Computed values

Q: What does r²SCAN give for Sr<sub>2</sub>Au<sub>7</sub>Ga<sub>2</sub> (space group C2/m)?
A: The abs. cross section per particle volume (small sphere in water, 400–700 nm) is 28 μm²/μm³ and the abs. cross section per particle volume (small sphere in water, 700–1350 nm) is 4.2 μm²/μm³.

Task: estimate the r²SCAN result for Pd<sub>8</sub>InGa<sub>2</sub> (space group Immm).
Answer: abs. cross section per particle volume (small sphere in water, 400–700 nm) 18 μm²/μm³ and abs. cross section per particle volume (small sphere in water, 700–1350 nm) 4.9 μm²/μm³